{"formula": "ordered GeSe₀.₅Te₀.₅ (010) surface", "sg": "Cm", "case": "4.0 Å slab", "xc": "LDA", "calculated E_gap [eV]": 0.81}
{"formula": "CHf₄N₂", "sg": "I4/mmm", "xc": "LDA", "calculated E_gap [eV]": 0.00}
{"formula": "BiTe₃Y", "sg": "R3m", "case": "sheet, layer number N = 1", "xc": "HSE06@PBE", "calculated E_gap [eV]": 1.84}
{"formula": "Bi₂ClIS₂", "sg": "Pmn2₁", "xc": "PBEsol+D3(BJ)", "calculated E_gap [eV]": 1.69}